Computed values

formula	space group	system	theory	remark	result
CrPt6V	P4/mmm, tetragonal	-	MACE-MPA-0 (machine-learned potential)	-	elastic constant C44 131.8 GPa; ν_H 0.311; longitudinal sound velocity v_l (polycrystalline) 4.781 km/s; transverse elastic wave velocity in the polycrystal 2.504 km/s; elastic Debye temperature θ_D 337.3 K
Hg2Se2TeZn	I-4m2, tetragonal	-	Stillinger-Weber (force field)	-	elastic constant C44 20.48 GPa; ν_H 0.351; longitudinal sound velocity v_l (polycrystalline) 3.121 km/s; transverse elastic wave velocity in the polycrystal 1.497 km/s; elastic Debye temperature θ_D 165.4 K
Ag2Nb5	I4/mmm, tetragonal	-	PET-OMat-S (machine-learned potential)	-	elastic constant C44 15.33 GPa; ν_H 0.414; longitudinal sound velocity v_l (polycrystalline) 4.420 km/s; transverse elastic wave velocity in the polycrystal 1.694 km/s; elastic Debye temperature θ_D 217.4 K
PbZn5Se6	P3m1	-	SevenNet-0 (machine-learned potential)	-	elastic constant C44 7.52 GPa; ν_H 0.372; longitudinal sound velocity v_l (polycrystalline) 3.545 km/s; transverse elastic wave velocity in the polycrystal 1.600 km/s; elastic Debye temperature θ_D 182.0 K
Br6CdSbTl	P312, trigonal	-	PET-OMAD-S (machine-learned potential)	-	elastic constant C44 6.62 GPa; ν_H 0.356; longitudinal sound velocity v_l (polycrystalline) 2.183 km/s; transverse elastic wave velocity in the polycrystal 1.032 km/s; elastic Debye temperature θ_D 105.9 K
MoRu8	I4/mmm, tetragonal	-	GFN1-xTB (tight binding)	-	elastic constant C44 155.0 GPa; ν_H 0.233; longitudinal sound velocity v_l (polycrystalline) 5.516 km/s; transverse elastic wave velocity in the polycrystal 3.254 km/s; elastic Debye temperature θ_D 438.7 K
Nb2Fe3Mo	R-3m	-	SevenNet-0 (machine-learned potential)	-	elastic constant C44 54.00 GPa; ν_H 0.350; longitudinal sound velocity v_l (polycrystalline) 5.379 km/s; transverse elastic wave velocity in the polycrystal 2.582 km/s; elastic Debye temperature θ_D 356.7 K
AsW	P4/nmm, tetragonal	-	MACE-MPA-0 (machine-learned potential)	-	elastic constant C44 126.1 GPa; ν_H 0.276; longitudinal sound velocity v_l (polycrystalline) 5.267 km/s; transverse elastic wave velocity in the polycrystal 2.930 km/s; elastic Debye temperature θ_D 388.1 K
Ni4PdPt3	P4mm, tetragonal	-	EAM (force field)	-	elastic constant C44 87.91 GPa; ν_H 0.370; longitudinal sound velocity v_l (polycrystalline) 4.275 km/s; transverse elastic wave velocity in the polycrystal 1.939 km/s; elastic Debye temperature θ_D 279.0 K
As2Cs5Cu	R-3m, rhombohedral	-	MACE-MPA-0 (machine-learned potential)	-	elastic constant C44 2.11 GPa; ν_H 0.346; longitudinal sound velocity v_l (polycrystalline) 2.112 km/s; transverse elastic wave velocity in the polycrystal 1.024 km/s; elastic Debye temperature θ_D 100.1 K
FeAu5Ag2	I4/mmm	-	PBEsol	-	elastic constant C44 54.28 GPa; ν_H 0.403; longitudinal sound velocity v_l (polycrystalline) 3.550 km/s; transverse elastic wave velocity in the polycrystal 1.434 km/s; elastic Debye temperature θ_D 190.6 K
Co4Pd4Pt	I4/mmm, tetragonal	-	MACE-MPA-0 (machine-learned potential)	-	elastic constant C44 113.0 GPa; ν_H 0.308; longitudinal sound velocity v_l (polycrystalline) 5.066 km/s; transverse elastic wave velocity in the polycrystal 2.667 km/s; elastic Debye temperature θ_D 371.6 K
Cu7Rh2	P-31m, trigonal	-	SevenNet-l3i5 (machine-learned potential)	-	elastic constant C44 39.96 GPa; ν_H 0.362; longitudinal sound velocity v_l (polycrystalline) 4.780 km/s; transverse elastic wave velocity in the polycrystal 2.220 km/s; elastic Debye temperature θ_D 319.9 K
Co2WSi3	P-4m2	-	SOGGA	-	elastic constant C44 100.9 GPa; ν_H 0.285; longitudinal sound velocity v_l (polycrystalline) 6.780 km/s; transverse elastic wave velocity in the polycrystal 3.715 km/s; elastic Debye temperature θ_D 521.5 K
FLaTe	P4/nmm, tetragonal	-	SevenNet-l3i5 (machine-learned potential)	-	elastic constant C44 29.12 GPa; ν_H 0.325; longitudinal sound velocity v_l (polycrystalline) 3.915 km/s; transverse elastic wave velocity in the polycrystal 1.995 km/s; elastic Debye temperature θ_D 231.2 K
TaWCSi	R3m	-	MACE-MPA-0 (machine-learned potential)	-	elastic constant C44 39.65 GPa; ν_H 0.350; longitudinal sound velocity v_l (polycrystalline) 4.380 km/s; transverse elastic wave velocity in the polycrystal 2.105 km/s; elastic Debye temperature θ_D 296.9 K
Hf5Pd3	P4/mmm, tetragonal	-	PET-OMat-S (machine-learned potential)	-	elastic constant C44 52.75 GPa; ν_H 0.360; longitudinal sound velocity v_l (polycrystalline) 3.749 km/s; transverse elastic wave velocity in the polycrystal 1.755 km/s; elastic Debye temperature θ_D 219.3 K
La2Co17	R-3m	-	PET-OMat-S (machine-learned potential)	-	elastic constant C44 55.39 GPa; ν_H 0.301; longitudinal sound velocity v_l (polycrystalline) 4.845 km/s; transverse elastic wave velocity in the polycrystal 2.585 km/s; elastic Debye temperature θ_D 364.0 K
B2 HfNi	Pm-3m, cubic	-	LDA	-	elastic constant C44 46.94 GPa; ν_H 0.389; longitudinal sound velocity v_l (polycrystalline) 4.214 km/s; transverse elastic wave velocity in the polycrystal 1.794 km/s; elastic Debye temperature θ_D 244.8 K
Co2PtW	P4/mmm, tetragonal	-	r²SCAN	doubtful: a missing or small moment may come from starting with too little spin, or none	elastic constant C44 191.8 GPa
Hg4SeSnTe4	I4/mmm, tetragonal	-	PET-MAD-S 1.6 (machine-learned potential)	-	elastic constant C44 16.73 GPa; ν_H 0.328; longitudinal sound velocity v_l (polycrystalline) 2.850 km/s; transverse elastic wave velocity in the polycrystal 1.443 km/s; elastic Debye temperature θ_D 158.0 K
Hg2Mg5Se3Te4	R3m, rhombohedral	-	PET-OMat-S+D3(BJ) (machine-learned potential)	-	elastic constant C44 11.05 GPa; ν_H 0.359; longitudinal sound velocity v_l (polycrystalline) 3.445 km/s; transverse elastic wave velocity in the polycrystal 1.615 km/s; elastic Debye temperature θ_D 173.3 K
Mn2PtSc3	P4/mmm, tetragonal	-	MACE-MPA-0 (machine-learned potential)	-	elastic constant C44 52.08 GPa; ν_H 0.270; longitudinal sound velocity v_l (polycrystalline) 4.365 km/s; transverse elastic wave velocity in the polycrystal 2.449 km/s; elastic Debye temperature θ_D 312.2 K
ZrCo7	Fm-3m	on the lattice of ZrIr7	r²SCAN	-	elastic constant C44 52.70 GPa; largest on-site spin moment 1.994 μ_B; ν_H 0.228; longitudinal sound velocity v_l (polycrystalline) 3.805 km/s; transverse elastic wave velocity in the polycrystal 2.259 km/s; elastic Debye temperature θ_D 302.9 K